Relaxed structures from a DFT study of NiAl (Pm-3m); in shear on (112) along [11-1]

They can include metastable forms, forms that only their symmetry keeps from distorting, and reference structures, such as a clean host or a free molecule. Many lattices were held, and may come from another functional.

The crystal (NiAl), relaxed in r2SCAN with its shear strain held at 1.4% and its other strains free:
{"group": "C2/m", "cell": {"a": 4.068, "b": 4.057, "c": 2.836, "beta": 90.12}, "sites": [["Al", "2d", 0, 0.5, 0.5], ["Ni", "2a", 0, 0, 0]]}

The crystal (NiAl), relaxed in r2SCAN with its shear strain held at 3.5% and its other strains free:
{"group": "C2/m", "cell": {"a": 4.104, "b": 4.074, "c": 2.802, "beta": 90.36}, "sites": [["Al", "2d", 0, 0.5, 0.5], ["Ni", "2a", 0, 0, 0]]}

The crystal (NiAl), relaxed in r2SCAN with its shear strain held at 7% and its other strains free:
{"group": "C2/m", "cell": {"a": 4.165, "b": 4.1, "c": 2.747, "beta": 90.87}, "sites": [["Al", "2d", 0, 0.5, 0.5], ["Ni", "2a", 0, 0, 0]]}

The crystal (NiAl), relaxed in r2SCAN with its shear strain held at 10.5% and its other strains free:
{"group": "C2/m", "cell": {"a": 4.229, "b": 4.125, "c": 2.698, "beta": 91.56}, "sites": [["Al", "2d", 0, 0.5, 0.5], ["Ni", "2a", 0, 0, 0]]}

The crystal (NiAl), relaxed in r2SCAN with its shear strain held at 14% and its other strains free:
{"group": "C2/m", "cell": {"a": 4.296, "b": 4.144, "c": 2.655, "beta": 92.51}, "sites": [["Al", "2d", 0, 0.5, 0.5], ["Ni", "2a", 0, 0, 0]]}

The crystal (NiAl), relaxed in r2SCAN with its shear strain held at 17.5% and its other strains free:
{"group": "C2/m", "cell": {"a": 4.366, "b": 4.157, "c": 2.622, "beta": 93.73}, "sites": [["Al", "2d", 0, 0.5, 0.5], ["Ni", "2a", 0, 0, 0]]}

The crystal (NiAl), relaxed in r2SCAN with its shear strain held at 21% and its other strains free:
{"group": "C2/m", "cell": {"a": 4.439, "b": 4.163, "c": 2.597, "beta": 95.2}, "sites": [["Al", "2d", 0, 0.5, 0.5], ["Ni", "2a", 0, 0, 0]]}

The crystal (NiAl), relaxed in r2SCAN with its shear strain held at 24.5% and its other strains free:
{"group": "C2/m", "cell": {"a": 4.514, "b": 4.162, "c": 2.582, "beta": 96.92}, "sites": [["Al", "2d", 0, 0.5, 0.5], ["Ni", "2a", 0, 0, 0]]}

The crystal (NiAl), relaxed in r2SCAN with its shear strain held at 28% and its other strains free:
{"group": "C2/m", "cell": {"a": 4.592, "b": 4.157, "c": 2.576, "beta": 98.83}, "sites": [["Al", "2d", 0, 0.5, 0.5], ["Ni", "2a", 0, 0, 0]]}

The crystal (NiAl), relaxed in r2SCAN with its shear strain held at 35% and its other strains free:
{"group": "C2/m", "cell": {"a": 4.753, "b": 4.139, "c": 2.582, "beta": 102.78}, "sites": [["Al", "2d", 0, 0.5, 0.5], ["Ni", "2a", 0, 0, 0]]}

The crystal (NiAl), relaxed in r2SCAN with its shear strain held at 31.5% and its other strains free:
{"group": "C2/m", "cell": {"a": 4.672, "b": 4.148, "c": 2.577, "beta": 100.82}, "sites": [["Al", "2d", 0, 0.5, 0.5], ["Ni", "2a", 0, 0, 0]]}

The crystal (NiAl), relaxed in PBEsol with its shear strain held at 1.4% and its other strains free:
{"group": "C2/m", "cell": {"a": 4.074, "b": 4.062, "c": 2.84, "beta": 90.12}, "sites": [["Al", "2d", 0, 0.5, 0.5], ["Ni", "2a", 0, 0, 0]]}

The crystal (NiAl), relaxed in PBEsol with its shear strain held at 3.5% and its other strains free:
{"group": "C2/m", "cell": {"a": 4.109, "b": 4.079, "c": 2.805, "beta": 90.35}, "sites": [["Al", "2d", 0, 0.5, 0.5], ["Ni", "2a", 0, 0, 0]]}

The crystal (NiAl), relaxed in PBEsol with its shear strain held at 7% and its other strains free:
{"group": "C2/m", "cell": {"a": 4.17, "b": 4.105, "c": 2.75, "beta": 90.87}, "sites": [["Al", "2d", 0, 0.5, 0.5], ["Ni", "2a", 0, 0, 0]]}

The crystal (NiAl), relaxed in PBEsol with its shear strain held at 10.5% and its other strains free:
{"group": "C2/m", "cell": {"a": 4.234, "b": 4.127, "c": 2.702, "beta": 91.6}, "sites": [["Al", "2d", 0, 0.5, 0.5], ["Ni", "2a", 0, 0, 0]]}

The crystal (NiAl), relaxed in PBEsol with its shear strain held at 14% and its other strains free:
{"group": "C2/m", "cell": {"a": 4.302, "b": 4.147, "c": 2.659, "beta": 92.55}, "sites": [["Al", "2d", 0, 0.5, 0.5], ["Ni", "2a", 0, 0, 0]]}

The crystal (NiAl), relaxed in PBEsol with its shear strain held at 17.5% and its other strains free:
{"group": "C2/m", "cell": {"a": 4.372, "b": 4.16, "c": 2.626, "beta": 93.77}, "sites": [["Al", "2d", 0, 0.5, 0.5], ["Ni", "2a", 0, 0, 0]]}

The crystal (NiAl), relaxed in PBEsol with its shear strain held at 21% and its other strains free:
{"group": "C2/m", "cell": {"a": 4.444, "b": 4.167, "c": 2.601, "beta": 95.23}, "sites": [["Al", "2d", 0, 0.5, 0.5], ["Ni", "2a", 0, 0, 0]]}

The crystal (NiAl), relaxed in PBEsol with its shear strain held at 24.5% and its other strains free:
{"group": "C2/m", "cell": {"a": 4.52, "b": 4.166, "c": 2.587, "beta": 96.97}, "sites": [["Al", "2d", 0, 0.5, 0.5], ["Ni", "2a", 0, 0, 0]]}

The crystal (NiAl), relaxed in PBEsol with its shear strain held at 31.5% and its other strains free:
{"group": "C2/m", "cell": {"a": 4.679, "b": 4.15, "c": 2.582, "beta": 100.85}, "sites": [["Al", "2d", 0, 0.5, 0.5], ["Ni", "2a", 0, 0, 0]]}

The crystal (NiAl), relaxed in PBEsol with its shear strain held at 35% and its other strains free:
{"group": "C2/m", "cell": {"a": 4.761, "b": 4.141, "c": 2.587, "beta": 102.79}, "sites": [["Al", "2d", 0, 0.5, 0.5], ["Ni", "2a", 0, 0, 0]]}

The crystal (NiAl), relaxed in PBEsol with its shear strain held at 28% and its other strains free:
{"group": "C2/m", "cell": {"a": 4.598, "b": 4.16, "c": 2.581, "beta": 98.87}, "sites": [["Al", "2d", 0, 0.5, 0.5], ["Ni", "2a", 0, 0, 0]]}

The crystal (NiAl), relaxed in RPBE with its shear strain held at 1.4% and its other strains free:
{"group": "C2/m", "cell": {"a": 4.147, "b": 4.136, "c": 2.891, "beta": 90.12}, "sites": [["Al", "2d", 0, 0.5, 0.5], ["Ni", "2a", 0, 0, 0]]}

The crystal (NiAl), relaxed in RPBE with its shear strain held at 3.5% and its other strains free:
{"group": "C2/m", "cell": {"a": 4.183, "b": 4.153, "c": 2.855, "beta": 90.34}, "sites": [["Al", "2d", 0, 0.5, 0.5], ["Ni", "2a", 0, 0, 0]]}

The crystal (NiAl), relaxed in RPBE with its shear strain held at 7% and its other strains free:
{"group": "C2/m", "cell": {"a": 4.246, "b": 4.18, "c": 2.8, "beta": 90.85}, "sites": [["Al", "2d", 0, 0.5, 0.5], ["Ni", "2a", 0, 0, 0]]}

The crystal (NiAl), relaxed in RPBE with its shear strain held at 10.5% and its other strains free:
{"group": "C2/m", "cell": {"a": 4.311, "b": 4.204, "c": 2.75, "beta": 91.55}, "sites": [["Al", "2d", 0, 0.5, 0.5], ["Ni", "2a", 0, 0, 0]]}

The crystal (NiAl), relaxed in RPBE with its shear strain held at 14% and its other strains free:
{"group": "C2/m", "cell": {"a": 4.38, "b": 4.223, "c": 2.707, "beta": 92.48}, "sites": [["Al", "2d", 0, 0.5, 0.5], ["Ni", "2a", 0, 0, 0]]}

The crystal (NiAl), relaxed in RPBE with its shear strain held at 17.5% and its other strains free:
{"group": "C2/m", "cell": {"a": 4.453, "b": 4.237, "c": 2.673, "beta": 93.69}, "sites": [["Al", "2d", 0, 0.5, 0.5], ["Ni", "2a", 0, 0, 0]]}

The crystal (NiAl), relaxed in RPBE with its shear strain held at 21% and its other strains free:
{"group": "C2/m", "cell": {"a": 4.527, "b": 4.242, "c": 2.648, "beta": 95.15}, "sites": [["Al", "2d", 0, 0.5, 0.5], ["Ni", "2a", 0, 0, 0]]}

The crystal (NiAl), relaxed in RPBE with its shear strain held at 24.5% and its other strains free:
{"group": "C2/m", "cell": {"a": 4.606, "b": 4.241, "c": 2.633, "beta": 96.85}, "sites": [["Al", "2d", 0, 0.5, 0.5], ["Ni", "2a", 0, 0, 0]]}

The crystal (NiAl), relaxed in RPBE with its shear strain held at 31.5% and its other strains free:
{"group": "C2/m", "cell": {"a": 4.77, "b": 4.224, "c": 2.63, "beta": 100.7}, "sites": [["Al", "2d", 0, 0.5, 0.5], ["Ni", "2a", 0, 0, 0]]}

The crystal (NiAl), relaxed in RPBE with its shear strain held at 35% and its other strains free:
{"group": "C2/m", "cell": {"a": 4.856, "b": 4.213, "c": 2.636, "beta": 102.63}, "sites": [["Al", "2d", 0, 0.5, 0.5], ["Ni", "2a", 0, 0, 0]]}

The crystal (NiAl), relaxed in RPBE with its shear strain held at 28% and its other strains free:
{"group": "C2/m", "cell": {"a": 4.687, "b": 4.236, "c": 2.627, "beta": 98.72}, "sites": [["Al", "2d", 0, 0.5, 0.5], ["Ni", "2a", 0, 0, 0]]}
